Simulation summary

V2CoNi5 intermetallic [I4/mmm, #139] | BEEF-vdW (remark: doubtful: it includes the strain energy of another functional's geometry) | ΔHf -0.15 eV per atom
ordered Sn0.625Ge0.375O [Pmm2, #25], 2D sheet, 1-layer slab | r2SCAN+rVV10 (remark: doubtful) | electron affinity (EA) 3.43 eV